Calculated properties

compound & space group & case & method & remark & result \\
\hline
rhombohedral CsRb$_2$Ag$_3$As$_2$ & R-3m & (0001) biaxial strain, ε = -4.5% & TASK & - & hole mass (harmonic mean over directions) 0.618 m_e \\
Cs3RbS2 & P-4m2 & - & PBEsol & - & hole mass (harmonic mean over directions) 1.920 m_e; shear modulus (Hill average) 6.55 GPa; Young's modulus (Hill average) 17.30 GPa; elastic constant C11 24.42 GPa; elastic constant C12 13.97 GPa \\
β-Zn2V2O7 & C2/m & -1.5% biaxial strain in the (001) plane & PBEsol & doubtful: it relaxed to a cell whose proportions differ from the given one's by over 8% & hole mass (harmonic mean over directions) 2.807 m_e; energy relative to the unstrained cell 2.574 meV/atom; mean in-plane stress, positive in tension -2.102 GPa \\
trigonal Ge$_2$In$_2$S$_5$ & P-3m1 & - & rev-vdW-DF2 & - & hole mass (harmonic mean over directions) 0.726 m_e \\
Ag3AsO3 & R3c & +1.5% biaxial strain in the (0001) plane, other dimensions held & PBEsol & - & hole mass (harmonic mean over directions) 1.181 m_e; energy relative to the unstrained cell 2.693 meV/atom; mean in-plane stress, positive in tension 2.465 GPa \\
Ag2ZnSiSSe3 & Cm & - & HSE06 & doubtful & hole mass (harmonic mean over directions) 0.728 m_e \\
monoclinic ZnSb$_2$SeSCl$_2$ & Cm & - & AM05 & - & hole mass (harmonic mean over directions) 0.673 m_e \\
triclinic C$_9$H$_7$N$_3$OSe & P-1 & - & rVV10 & doubtful & hole mass (harmonic mean over directions) 3.932 m_e \\
Cd4SSe2Te & P-4m2 & +0.5% uniaxial strain along [001] & PBEsol & - & hole mass (harmonic mean over directions) 0.140 m_e; energy relative to the unstrained cell 0.033 meV/atom; uniaxial stress, positive in tension 0.122 GPa \\
trigonal AgCuBrI & P3m1 & - & PBEsol & - & hole mass (harmonic mean over directions) 0.423 m_e \\
monoclinic HfSnPt$_2$S$_8$ & P2/m & at the lattice parameters of HfSnPt$_2$Se$_8$ & rev-vdW-DF2 & - & hole mass (harmonic mean over directions) 1.262 m_e \\
monoclinic CaAu$_2$GeS$_2$Se$_2$ & C2 & - & r²SCAN+D3(BJ) & - & hole mass (harmonic mean over directions) 0.596 m_e \\